First-principles data

an O vacancy with added H near the interface of amorphous HfO2 on amorphous SiO2 (model 2), 1.0 Å into the amorphous HfO2 from interface 1 | HSE06 (remark: one site in one model; not checked against measurements) | dissociation energy for release of a free H atom, defect charge q = +1 in both initial and final states: 3.75 eV | Eb(H) at EF = EC of a-HfO2 (vs. free H atom, Eb > 0 means bound): 2.06 eV
S_Si with additional H near the SiO2/Si(001) interface of model 3, at a depth of 3.7 Å in the Si from interface 1 | r2SCAN (remark: one site in one model; not checked against measurements) | dissociation energy for release of a free H atom, defect charge q = +1 in both initial and final states: 2.91 eV | dissociation energy for release of a free H atom, defect charge q = 0 in both initial and final states: 2.53 eV | hydrogen binding energy referenced to the free atom for a Fermi level at the silicon valence band edge (positive when bound): 2.91 eV | binding energy relative to an isolated H atom with the Fermi level at Si midgap (positive = bound): 2.91 eV | Eb vs. free H atom (EF = EC of Si, positive if bound): 2.64 eV
O vacancy with added H near the amorphous HfO2/amorphous InGa3Zn2O8 interface, 2.0 Å into the a-HfO2 from interface 1 | HSE06 (remark: one site in one model; includes a wider rearrangement of the stack; a lower structure may be missing; the passivant doesn't stay bonded at the defect; its depth differs with its charge; not checked against measurements) | hydrogen binding energy (positive when bound, relative to the free atom) for EF at the top of the valence band of amorphous InGa3Zn2O8: 5.54 eV | H binding energy with EF at midgap of a-InGa3Zn2O8 (free-atom reference, positive = bound): 4.11 eV | Eb(H) at EF = EC of a-InGa3Zn2O8 (vs. free H atom, Eb > 0 means bound): 2.68 eV
interfacial In dangling bond backed by two P and one O, with H added, in HfO2 on In-terminated InP(001), interface 2: InP(001)/HfO2, lower InP face, cation termination, 1.0 Å into InP | HISS (remark: one site in one model; a lower structure may be missing; a form with H as a separate proton is probably lower; not checked against measurements) | energy released on binding a free H atom when EF lies at the top of the InP valence band: 0.36 eV
N on O's site with added H near the interface of amorphous Al2O3 on amorphous InGaZn4O7, 0.3 Å into the amorphous Al2O3 from interface 1 | HISS (remark: one site in one model; includes a wider rearrangement of the stack; an unsure charge correction; not checked against measurements) | dissociation energy for release of a free H atom, defect charge q = +5 in both initial and final states: 3.68 eV | dissociation energy for release of a free H atom, defect charge q = +4 in both initial and final states: 3.68 eV | hydrogen binding energy (positive when bound, relative to the free atom) for EF at the top of the valence band of amorphous InGaZn4O7: 5.12 eV
substitutional C on an O site with added H near the amorphous HfO2/amorphous InGaZnO4 interface, 1.0 Å into the a-InGaZnO4 from interface 2 | HISS (remark: one site in one model; the passivant doesn't stay bonded at the defect; includes a wider rearrangement of the stack; not checked against measurements) | dissociation energy for release of a free H atom, defect charge q = +4 in both initial and final states: 1.64 eV
near-interfacial N_Si defect with H incorporated in Si4O5N2-on-Si(001), at a depth of 7.3 Å in the Si from interface 1 | HSE06 (remark: one site in one model; not checked against measurements) | dissociation energy for release of a free H atom, defect charge q = +1 in both initial and final states: 2.44 eV
near-interfacial N_Si defect with H incorporated in HfO2-on-Si(001), 8.2 Å inside the Si from interface 2, where its bottom (001) surface meets HfO2 | r2SCAN (remark: one site in one model; the passivant doesn't stay bonded at the defect; not checked against measurements) | dissociation energy for release of a free H atom, defect charge q = 0 in both initial and final states: 2.93 eV | hydrogen binding energy referenced to the free atom for a Fermi level at the silicon valence band edge (positive when bound): 2.86 eV | binding energy relative to an isolated H atom with the Fermi level at Si midgap (positive = bound): 2.93 eV | Eb vs. free H atom (EF = EC of Si, positive if bound): 2.87 eV